Calculated properties

V4Al3NiO16 [P-1, #2], element: O
functional: r2SCAN+U
energy of a vacancy of O in a face: -0.13 eV

SbTe5 [P2/m]
functional: r2SCAN+rVV10
shear modulus: 9 GPa
Young's modulus: 24 GPa

C14 Laves phase Tc2Zr
functional: r2SCAN meta-GGA
formation energy: -0.35 eV/atom

ZnPd5Se [P4/mmm, #123]
functional: r2SCAN meta-GGA
volume: 15.6 Å³/atom

Sn5Ni4CoZr3Sc2 (111) [C2, #5]
functional: r2SCAN meta-GGA
surface energy: 1.82 J/m2

AlZn2CuTe4 [I-42m, #121]
functional: r2SCAN meta-GGA
formation energy: -0.50 eV/atom

Bi2Al2Ru6Ti6K [P-4m2, #115], He interstitial
functional: r2SCAN meta-GGA
binding energy of one added He atom: -0.64 eV
volume that one added He atom takes up: 13.5 Å³
change of the cell's net moment with one He atom added: 0.00 μB

Mg3Lu2O6 [Fddd, #70]
functional: r2SCAN meta-GGA
formation energy: -3.24 eV/atom

Cu12Ni4Tb7CsSi14Sb2 [P4mm, #99]
functional: r2SCAN meta-GGA
bulk modulus: 91 GPa

SnGa2Sr3Ge3O14 [P321, #150]
functional: G0W0 from r2SCAN (with r2SCAN's spin-orbit coupling added)
theoretical least direct gap by G0W0 with spin-orbit coupling: 5.35 eV
theoretical excess of the least direct gap over the band gap by G0W0 with spin-orbit coupling: 0.14 eV

NiHf2 (112) [I4/mcm, #140], no spin
functional: r2SCAN meta-GGA
surface energy: 2.13 J/m2

SnMgCa3Te5 [P3m1, #156]
functional: G0W0 from r2SCAN (with r2SCAN's spin-orbit coupling added)
theoretical least direct gap by G0W0 with spin-orbit coupling: 1.55 eV
theoretical excess of the least direct gap over the band gap by G0W0 with spin-orbit coupling: 0.00 eV

In6Zr9N13 [P-3m1]
functional: r2SCAN meta-GGA
density: 6.54 g/cm³
energy above competing phases: 45 meV/atom
cohesive energy: 5.88 eV/atom
states at Fermi level: 0.12 per eV per atom

Sn3TiO5 [Pmc2_1, #26]
functional: G0W0 from r2SCAN (with r2SCAN's spin-orbit coupling added)
theoretical least direct gap by G0W0 with spin-orbit coupling: 2.77 eV
theoretical excess of the least direct gap over the band gap by G0W0 with spin-orbit coupling: 0.03 eV

Si4Te5Se3 [P21/c]
functional: r2SCAN meta-GGA
magnetic moment: 0.00 μB/atom

PbCd2S3 [Pmn21], carriers: holes
functional: HSE06 with spin-orbit coupling where it matters, at 300 K
density-of-states mass of the holes in HSE06: 3.76 mₑ

Ru5Hf4Si [R-3m, #166]
functional: r2SCAN meta-GGA
theoretical band gap: 0.00 eV

Ti2CO [P4/mmm, #123], face: (0 0 1)
functional: r2SCAN meta-GGA
surface energy of the lowest termination of (001): 1.08 J/m²
work function of the lowest termination of (001): 1.91 eV

Sn2ZnCdO6 [Ibca, #73]
functional: r2SCAN meta-GGA
formation energy: -1.64 eV/atom

AlNi2Si3 (01-13) [P-3m1, #164], no spin
functional: r2SCAN meta-GGA
surface energy: 1.45 J/m2

Ir2Os4La3 [P-3m1, #164]
functional: r2SCAN+rVV10
density: 15.18 g/cm³
energy above competing phases: 123 meV/atom
cohesive energy: 7.19 eV/atom
states at Fermi level: 0.80 per eV per atom

RhSc23Te12S24 [Pmm2, #25]
functional: HSEsol
magnetic moment: 0.00 μB/atom

Nb5In4CuO20 [P-1, #2]
functional: r2SCAN meta-GGA
shear modulus: 69 GPa
Young's modulus: 183 GPa

Ti9K4Sb6Te6 [Pm, #6]
functional: r2SCAN+rVV10
remark: the magnetic order is undecided
magnetic moment: 0.02 μB/atom